Computed values

[HSE] V_O in amorphous In-Zn-O (In:Zn = 1:2 at. ratio) (remark: a learned potential made the glass; not checked against measurements; the RPA puts such levels lower in energy; some of its traps are shallow in r2SCAN, and may ionise in a larger cell): inter-sample standard deviation of the +2/0 thermodynamic charge transition level, between the lowest-energy sites of each charge state = 0.11 eV